Calculated properties

MoSeF$_9$ (P6$_3$, no. 173)
functional: r2SCAN+U+rVV10
remark: the magnetic order is undecided
site magnetic moment (max.): 0.51 Bohr magnetons
magnetization: 0.07 T
lowest energy among non-FM spin configurations, referenced to FM: 0.0 meV per magnetic atom

NaMoRe2O6 (P-1), no spin
functional: r²SCAN
density: 9.14 g cm⁻³
cohesive energy per atom: 5.65 eV per atom

MgZn$_4$Te$_5$ (R3m, no. 160), light: 520, lifetime: 1, gap: HSE06, bands: semilocal
functional: a photovoltaic cell's simulation (drift-diffusion, with HSE06's gap and AMSET on r2SCAN's bands)
power conversion efficiency under 520 nm laser illumination: 60.4 %
open-circuit voltage (V$_{OC}$) at a laser wavelength of 520 nm: 1.74 V
short-circuit responsivity under a 520 nm laser: 406 mA/W
FF (laser, λ = 520 nm): 86 %

CrRuAl$_3$ (P4mm, no. 99)
functional: r²SCAN
calculated E$_g$: 0.00 eV

Ag2TeS3 (Cc)
functional: r2SCAN+rVV10
shear elastic modulus: 12 GPa
elastic modulus: 32 GPa

MnCr2VTe6 (I41/amd)
functional: r²SCAN
density: 5.83 g cm⁻³
E$_{hull}$ (compound itself excluded from the hull): 50 meV per atom
cohesive energy per atom: 3.32 eV per atom
Fermi-level density of states: 0.34 per eV per atom

FeSe (iron selenide) (P4$_2$/mnm, no. 136)
functional: r²SCAN
calculated E$_g$: 0.00 eV

MgNb$_2$N$_4$ (P$\bar{3}$m1, no. 164)
functional: r²SCAN
E$_{form}$: -1.04 eV per atom

MnFe$_2$CoB$_4$ (Pm, no. 6)
functional: r²SCAN
E$_{form}$: -0.29 eV per atom

BiCuMnGeO$_6$ (Pnma, no. 62)
functional: r2SCAN+U
remark: with a gain too small to trust
spin-spiral rotation angle per unit length: 127 ° per nm
pitch length of the magnetic spiral: 28 Å
angular deviation δθ from collinearity for the nearest twisted spin pair in the magnetic spiral: 34 °

gamma-lanthanum metaborate, no spin
functional: r²SCAN
calculated E$_g$: 5.35 eV

AlNbMoO$_7$ (Pnma, no. 62)
functional: r2SCAN+rVV10
E$_{form}$: -2.64 eV per atom

Ir$_2$B (Pmmn, no. 59), no spin
functional: r2SCAN+rVV10
density: 17.80 g cm⁻³
cohesive energy per atom: 7.35 eV per atom
Fermi-level density of states: 0.44 per eV per atom

ZrRuF$_8$ (Cmmm, no. 65)
functional: r2SCAN+rVV10
site magnetic moment (max.): 1.06 Bohr magnetons
magnetization: 0.00 T
lowest energy among non-FM spin configurations, referenced to FM: -1 meV per magnetic atom

KSbTe$_2$ (C2/c, no. 15), (110)-oriented surface
functional: r2SCAN+rVV10
surface energy: 0.21 J/m²

Ba3In2Sb4 (Pnma), no spin
functional: r²SCAN
V/N: 37.8 Å³ per atom